DFT results

LDA run on LaIrSi3 (space group #107), (100) slab, slab thickness = 8.5 Å finished: electronic density of states near the Fermi level (within about 0.2 eV) = 0.483 states/eV per atom